Computed values

Q: What does r2SCAN give for a neutral N vacancy defect (next to 1 Al, 1 In and 4 Mg) in Al1 In1 Mg3 N4 [Cc] (36-atom supercell, elemental reference states)?
A: The formation energy E_f is 2.77 eV.

Task: estimate the PET-OMat-S (machine-learned potential) result for a neutral Bi vacancy (site 2 of 2) in Sr8PtBi5 [I-4] (28-atom cell, from the pure elements).
Answer: formation energy E_f 1.28 eV

Task: estimate the PET-OMat-S (machine-learned potential) result for a neutral Hf vacancy defect (site 2 of 2) in C1 Ga1 Hf2 [R3m] (28-atom supercell, elemental reference states).
Answer: formation energy E_f 4.56 eV

Task: estimate the PBEsol result for a neutral As vacancy defect (site 1 of 2) in As3 S2 Sb1 Sc6 [P-1] (36-atom supercell, elemental reference states).
Answer: formation energy E_f 3.28 eV

Q: What does SCAN+rVV10 give for a neutral La vacancy defect in Al2 La1 Sc1 [Fm-3m] (32-atom supercell, elemental reference states) (remark: doubtful: it includes the strain energy of another functional's geometry)?
A: The formation energy E_f is 0.89 eV.

Task: estimate the HSE06 result for neutral interstitial Al in Al1 C1 Cr1 Hf1 [P-6m2] (32-atom supercell, elemental reference states) (remark: doubtful: it includes the strain energy of another functional's geometry).
Answer: formation energy E_f 1.03 eV

Task: estimate the PBEsol result for a neutral In-on-Pt antisite in BaPt4In [F-43m] (24-atom cell, from the pure elements).
Answer: formation energy E_f 0.20 eV

Q: What does r²SCAN+SOC give for a neutral Pd-on-Ge antisite (4-fold site) in Ba2Pd4AuGe3 [P-4m2] (30-atom cell, from the pure elements) (remark: doubtful: it includes the strain energy of another functional's geometry)?
A: The formation energy E_f is -0.17 eV.

Task: estimate the r²SCAN+SOC result for neutral W on the Ta site (next to 8 Ta) in Ta7 W5 [Cmmm] (supercell of 24 atoms, under tungsten-rich conditions) (remark: doubtful: it includes the strain energy of another functional's geometry).
Answer: formation energy E_f -0.32 eV

Task: estimate the SevenNet-l3i5 (machine-learned potential) result for a neutral Pd vacancy defect (14-fold site) in Bi3 Pd4 [I4/mmm] (supercell of 35 atoms, under palladium-rich conditions).
Answer: formation energy E_f -0.03 eV

Q: What does r²SCAN+rVV10+SOC give for neutral Ge on the Sn site (site 1 of 2) in Ge5 Sn1 [P3m1] (supercell of 48 atoms, under tin-rich conditions)?
A: The formation energy E_f is -0.24 eV.

Task: estimate the PET-MAD-S 1.6 (machine-learned potential) result for a neutral Hf vacancy defect in C6 Hf1 Ta5 [P-3m1] (48-atom supercell, elemental reference states).
Answer: formation energy E_f 6.19 eV

Task: estimate the HSE06 result for a neutral Se-on-W antisite (site 1 of 3) in W3MoSeTe7 [P3m1] (36-atom cell, from the pure elements) (remark: doubtful: it includes the strain energy of another functional's geometry).
Answer: formation energy E_f 3.38 eV

Task: estimate the r2SCAN result for neutral Al on the Sb site in ordered Ga0.5Al0.5P0.75Sb0.25 [P3m1] (32-atom supercell, elemental reference states) (remark: doubtful).
Answer: formation energy E_f 0.95 eV

Q: What does HSE06 give for a neutral Nb vacancy defect in Nb1 Sb1 Zr1 [Pnma] (24-atom supercell, elemental reference states) (remark: doubtful: it includes the strain energy of another functional's geometry)?
A: The formation energy E_f is 1.62 eV.

Q: What does PBEsol give for a neutral S vacancy defect (site 2 of 5) in Cd5 S5 Te1 Zn1 [P3m1] (36-atom supercell, elemental reference states)?
A: The formation energy E_f is 2.96 eV.